Simulation summary

According to r²SCAN, MnCoAl2 (P4/mmm) has a largest atomic moment of 2.90 μB, a magnetisation of 0.60 T, a size of the spin polarisation at Fermi level of 10 % and a lead of parallel spins over the best other order of 58 meV per magnetic atom.

According to r²SCAN, LiCu3ZrS4 (P-43m) has a density of 3.95 g/cm³ and a cohesive energy of 4.36 eV/atom.

According to r2SCAN+rVV10, barium hexaselenohypodiphosphate (No. 14) has a density of 4.70 g/cm³, an energy above competing phases of -72 meV/atom and a cohesive energy of 3.99 eV/atom.

At the HSE level, Ra2MnO4 (No. 42) shows a volume of 16.0 Å³ per atom.

At the r2SCAN+rVV10 level, Ni11Ge2Te4 (P4mm) (remark: the magnetic order is undecided) shows a largest atomic moment of 0.17 μB, a magnetisation of 0.02 T, a size of the spin polarisation at Fermi level of 2 % and a lead of parallel spins over the best other order of 1 meV per magnetic atom.

According to r2SCAN+U+rVV10, MnReI6 (No. 189) has a volume of 35.8 Å³ per atom.

At the DD-r2SCANH with spin-orbit coupling level, Rb2BeF4 (Pnma) shows an excess of the least direct gap over the band gap by DD-r2SCANH of 0.00 eV.

At the r²SCAN level, CaPt5Zn2 (No. 139) shows a volume of 15.6 Å³ per atom.

At the r2SCAN+U level, MnFeRe2O8 (No. 2) shows a net magnetic moment of 0.58 μB per atom.

According to r2SCAN+rVV10, Ca2MgSnN (P4/mmm) has a formation energy of -0.86 eV per atom.

At the r2SCAN+U+rVV10 level, Rb3Fe2Cl9 (No. 164) shows a largest atomic moment of 3.97 μB, a magnetisation of 0.00 T and a lead of parallel spins over the best other order of -77 meV per magnetic atom.

At the PBEsol+DMFT at 1200 K with a fixed double counting, paramagnetic level, PrMnCo4 (P-6m2) (double counting: fixed, kelvin: 1200) (remark: 4f levels left out; 4f moments left out) shows a paramagnet's gap by DMFT of 0.0 eV, a paramagnet's largest lasting local moment along one axis by DMFT of 3.1 μB and a largest instantaneous local moment along one axis by DMFT of 3.35 μB.

According to HSE, InAsF6 (No. 166) has a computed band gap of 5.25 eV.

According to GGA-PBE, NbSe2Cl2 (No. 12) has a formation energy of -0.97 eV per atom.

At the r2SCAN+D4 level, (S2N2)(SF2)2 (No. 2) shows a formation energy of -0.39 eV per atom.

According to r²SCAN, K5Na7O6 (P1) (no spin) has a volume of 17.6 Å³ per atom.